DFT results

At the r2SCAN+rVV10 on r2SCAN geometries level, cleavage fracture on a (111) plane decorated with Li_Rh substitutional defects in cubic elemental rhodium [Fm-3m] (Li areal density 4.0 nm⁻², i.e. 1 per 4 in-plane primitive cells, uncharged cell, interlayer spacing 2.19 Å at the cut) (remark: the same calculation in r2SCAN missed its lab check) shows a change in the relaxed work of separation per Li atom (its segregation energy from the crystal to the new surface, negative if it embrittles) of -0.49 eV and a relative change in the relaxed work of separation (from the pure crystal's) of -5.9 %.